DFT results

| Formula | Symmetry | System | Functional | Remark | Result |
|---|---|---|---|---|---|
| HfCo3Al2 | P-3m1 | - | GGA-PBEsol | - | near-Fermi-level density of states (DOS, window half-width ≈ 0.4 eV) 0.552 states/eV per atom; spin polarisation of the electronic states near the Fermi level 25.61 %; largest local spin magnetic moment μ_spin 0.432 Bohr magnetons |
| FeMoO4 | F-43m, cubic | - | rMS-RPBEl | - | near-Fermi-level density of states (DOS, window half-width ≈ 0.4 eV) 0.351 states/eV per atom; spin polarisation of the electronic states near the Fermi level -100 %; largest local spin magnetic moment μ_spin 3.589 Bohr magnetons |
| Ca10PbSb5 | C2/m | close pair | GGA-PBEsol | doubtful: the average over energy may be far from the value at the Fermi level itself, and can even change the other way | near-Fermi-level density of states (DOS, window half-width ≈ 0.4 eV) 0.325 states/eV per atom |
| Ti2TaSi4Ge2 | C2 | - | r2SCAN+D3(BJ) | - | near-Fermi-level density of states (DOS, window half-width ≈ 0.4 eV) 0.293 states/eV per atom; formation energy referenced to the C222 phases of Ti2TaGe6 and Ti2TaSi6 17.16 meV atom⁻¹ |
| eta2-AlCu | - | Ga_{Cu} center (site 2 of 3), dopant: Ga, 10% | HSE | - | near-Fermi-level density of states (DOS, window half-width ≈ 0.4 eV) 0.196 states/eV per atom |
| V6PtAl | Pm-3 | - | HISS | - | near-Fermi-level density of states (DOS, window half-width ≈ 0.4 eV) 0.634 states/eV per atom |
| Ni3Cu3Al2 | R3m | neutral Al vacancy (8-fold site), 32-atom cell | r²SCAN | - | near-Fermi-level density of states (DOS, window half-width ≈ 0.4 eV) 0.564 states/eV per atom |
| Hf3Ti2Sb3 | P63/mcm, hexagonal | Nb_{Ti} center, dopant: Nb, 25% | rMS-RPBEl | - | near-Fermi-level density of states (DOS, window half-width ≈ 0.4 eV) 0.807 states/eV per atom |
| TiVPd4 | C2/m, monoclinic | - | AM05 | - | near-Fermi-level density of states (DOS, window half-width ≈ 0.4 eV) 0.867 states/eV per atom |
| Pt5In2 | Cccm, orthorhombic | neutral In_{Pt} center (site 1 of 3), 28 atoms per supercell | GGA-PBEsol | - | near-Fermi-level density of states (DOS, window half-width ≈ 0.4 eV) 0.451 states/eV per atom |
| V2Co3 | P21/m, monoclinic | - | GGA-PBEsol | - | near-Fermi-level density of states (DOS, window half-width ≈ 0.4 eV) 1.262 states/eV per atom |
| TaIr | Pmma | Pt substituting for Ir (site 2 of 2), 1 in 12 | r2SCAN+rVV10 | - | near-Fermi-level density of states (DOS, window half-width ≈ 0.4 eV) 0.696 states/eV per atom |
| VMoSb4 | Cm, monoclinic | As_{Sb} center (next to 2 Mo, 3 Sb and 1 V), 1 of 24 replaced | r2SCAN+SOC | - | near-Fermi-level density of states (DOS, window half-width ≈ 0.4 eV) 0.476 states/eV per atom |
| Al4Co4Ni4Cu3Ag | Immm | - | GGA-PBEsol | - | near-Fermi-level density of states (DOS, window half-width ≈ 0.4 eV) 0.854 states/eV per atom; spin polarisation of the electronic states near the Fermi level -41.54 %; largest local spin magnetic moment μ_spin 0.785 Bohr magnetons; formation energy referenced to the Pmmm phases of AlCoNiCu and AlCoNiAg 5.916 meV atom⁻¹ |
| Y3SeS2 | P-3m1, trigonal | neutral V_{Y} center (next to 6 S), 24 atoms per supercell | GGA-PBEsol | - | near-Fermi-level density of states (DOS, window half-width ≈ 0.4 eV) 0.400 states/eV per atom |
| Ir2RhAl3 | P4/mmm, tetragonal | neutral Al_{Ir} center, 24 atoms per supercell | OFR2 | - | near-Fermi-level density of states (DOS, window half-width ≈ 0.4 eV) 0.343 states/eV per atom |